bare ruthenium(0001), reaction Hf(NMe2)4 → Hf(NMe2)3* + NMe2* (Hf(NMe2)4 = tetrakis(dimethylamido)hafnium) at a full inhibitor layer of butyltrihydroxysilane (bound by Si(nBu)(OH)3 → SiC4H11O3* + ½ H2; 5.1 per nm²), 1.57 nm² periodic slab, gas held at 10 Pa; transition-state theory on optB88-vdW//r2SCAN+rVV10 (remark: not checked against measurements; a surface atom is drawn up, over an unknown barrier; from a constrained structure, not a true saddle; includes a rearrangement of the surface; its electronic state is in doubt; the final products' energy is unknown; the inhibitors move aside, over an unknown barrier; with estimated vibrations); log10 of the net rate per site in s⁻¹ at 150 °C, for this reaction in the absence of competing ones: -74.2; log10 of the net rate per site in s⁻¹ at 250 °C, for this reaction in the absence of competing ones: -61.3; log10 of the net rate per site in s⁻¹ at 350 °C, for this reaction in the absence of competing ones: -52.5
bare tungsten(110), reaction C3H7O* → C3H7* + O* at a full inhibitor layer of isopropanol (bound by iPrOH → C3H7O* + ½ H2; 4.0 per nm²), surface cell area 1.48 nm²; transition-state theory on rev-vdW-DF2//r2SCAN+rVV10 (remark: r2SCAN+rVV10 missed its lab check on layers' densities and losses; a higher saddle may lie on the way; an unconfirmed saddle; an upper limit; its electronic state is in doubt; the loss may only thin the layer; the product can fall back, so it assumes a further step that takes 1 s; the products may lie far above their lowest places; with estimated vibrations); log10 of the net rate per site in s⁻¹ at 150 °C, for this reaction in the absence of competing ones: 5.3; log10 of the net rate per site in s⁻¹ at 250 °C, for this reaction in the absence of competing ones: 6.3; log10 of the net rate per site in s⁻¹ at 350 °C, for this reaction in the absence of competing ones: 5.4; log10 of the net rate per site in s⁻¹ at 450 °C, for this reaction in the absence of competing ones: 4.7
bare TiN(100), reaction Mo(CO)6 → Mo(CO)5* + CO* at a full inhibitor layer of 1,3-dimethylimidazol-2-ylidene (bound by IMe → C5H7N2* + ½ H2; 3.4 per nm²), less one molecule per cell,, 1.78 nm² cell, gas at 10 Pa; transition-state theory on rev-vdW-DF2//r2SCAN+rVV10 (remark: not checked against measurements; from a constrained structure, not a true saddle; the product can fall back, so it assumes a further step that takes 1 s; with estimated vibrations); log10 of the net rate per site in s⁻¹ at 150 °C, for this reaction in the absence of competing ones: -9.2; log10 of the net rate per site in s⁻¹ at 250 °C, for this reaction in the absence of competing ones: -10.5; log10 of the net rate per site in s⁻¹ at 350 °C, for this reaction in the absence of competing ones: -11.3
amorphous HfO2 with 6.7 OH/nm², reaction O-H* + Hf(MeCp)2Me(OMe) → O-Hf(MeCp)2Me* + MeOH (Hf(MeCp)2Me(OMe) = methoxo(methyl)bis(methylcyclopentadienyl)hafnium) at a full inhibitor layer of ethanol (bound by EtOH + OH* → C2H5O* + H2O; 5.9 per nm²), 1.19 nm² periodic slab, gas held at 10 Pa; transition-state theory on ωB97M-V//r2SCAN+rVV10 (remark: not checked against measurements; a surface atom is drawn up, over an unknown barrier; an unconfirmed saddle; one patch of a glass that a learned potential made; the separated products may be too high; with estimated vibrations); log10 of the net rate per site in s⁻¹ at 150 °C, for this reaction in the absence of competing ones: -28.5; log10 of the net rate per site in s⁻¹ at 250 °C, for this reaction in the absence of competing ones: -23.8; log10 of the net rate per site in s⁻¹ at 350 °C, for this reaction in the absence of competing ones: -20.7
amorphous SiO2 with 4.1 OH/nm², reaction O-[C3H9Si]* + Si(NCO)4 → O-Si(NCO)3* + [C3H9Si]NCO at a full inhibitor layer of (dimethylamino)trimethylsilane (bound by SiMe3(NMe2) + H* → SiC3H9* + C2H7N; 2.8 per nm²), less one molecule per cell,, 1.45 nm² periodic slab, gas held at 10 Pa; transition-state theory on HSE06-D3(BJ)//r2SCAN+rVV10 (remark: not checked against measurements; one patch of a glass that a learned potential made; the slab has a lower form; with estimated vibrations); log10 of the net rate per site in s⁻¹ at 150 °C, for this reaction in the absence of competing ones: -22.9; log10 of the net rate per site in s⁻¹ at 250 °C, for this reaction in the absence of competing ones: -19.0; log10 of the net rate per site in s⁻¹ at 350 °C, for this reaction in the absence of competing ones: -16.4
bare copper(111), reaction HfCp(OMe)3 → Hf(C5H5)(OMe)2* + OMe* (HfCp(OMe)3 = (cyclopentadienyl)trimethoxohafnium) at a full inhibitor layer of acetylacetone (enol) (bound by Hacac → C5H7O2* + ½ H2; 2.7 per nm²), 1.48 nm² periodic slab, gas held at 10 Pa; transition-state theory on r2SCAN+rVV10 (remark: not checked against measurements; a product has no bond to the surface, and might desorb; an unconfirmed saddle; the inhibitors move aside, over an unknown barrier; the product can fall back, so it assumes a further step that takes 1 s; with estimated vibrations); log10 of the net rate per site in s⁻¹ at 150 °C, for this reaction in the absence of competing ones: -7.6; log10 of the net rate per site in s⁻¹ at 250 °C, for this reaction in the absence of competing ones: -9.3; log10 of the net rate per site in s⁻¹ at 350 °C, for this reaction in the absence of competing ones: -10.4
amorphous Al2O3 with 7.2 OH per nm², reaction O-H* + InCp → O-In* + CpH (InCp = (cyclopentadienyl)indium) at a full inhibitor layer of aniline (bound by aniline + OH* → C6H6N* + H2O; 4.5 per nm²), less one molecule per cell,, 1.11 nm² cell, gas at 10 Pa; transition-state theory on HSE06-D3(BJ)//r2SCAN+rVV10 (remark: not checked against measurements; one patch of a glass that a learned potential made; the slab has a lower form; with estimated vibrations); log10 of the net rate per site in s⁻¹ at 150 °C, for this reaction in the absence of competing ones: -5.7; log10 of the net rate per site in s⁻¹ at 250 °C, for this reaction in the absence of competing ones: -4.6; log10 of the net rate per site in s⁻¹ at 350 °C, for this reaction in the absence of competing ones: -3.8
AlN(0001), with NH2 on three in four of the top Al atoms and NH3 on the rest, carrying the product of N-H* + Ru(cymene)(chd) → N-Ru(cymene)(chd·H)*, reaction Ru(cymene)(chd·H)* + H2 → RuH(cymene)* + chd·H2, 1.00 nm² periodic slab, gas held at 10 Pa; transition-state theory on rev-vdW-DF2//r2SCAN+rVV10 (remark: not checked against measurements; a higher saddle may lie on the way; a lower path may exist; the polar slab has an unscreened field; the precursor's own reaction is doubtful; with estimated vibrations); log10 of the net rate per site in s⁻¹ at 150 °C, for this reaction in the absence of competing ones: -8.8; log10 of the net rate per site in s⁻¹ at 250 °C, for this reaction in the absence of competing ones: -6.1; log10 of the net rate per site in s⁻¹ at 350 °C, for this reaction in the absence of competing ones: -4.3; log10 of the net rate per site in s⁻¹ at 450 °C, for this reaction in the absence of competing ones: -3.0
Mo(110) + (2×1)-O(3-fold hollow) at θ = 1/2, reaction Hf(NMe2)4 → C8H23HfN4* + H* (by C-H scission, on the surface's metal atoms; Hf(NMe2)4 = tetrakis(dimethylamido)hafnium) at a full inhibitor layer of aniline (bound by aniline → C6H6N* + ½ H2; 3.9 per nm²), less one molecule per cell,, 1.82 nm² periodic slab, gas held at 10 Pa; transition-state theory on r2SCAN+rVV10 (remark: not checked against measurements; assumes that the H is carried off; with estimated vibrations); log10 of the net rate per site in s⁻¹ at 150 °C, for this reaction in the absence of competing ones: -3.8; log10 of the net rate per site in s⁻¹ at 250 °C, for this reaction in the absence of competing ones: -4.5; log10 of the net rate per site in s⁻¹ at 350 °C, for this reaction in the absence of competing ones: -5.0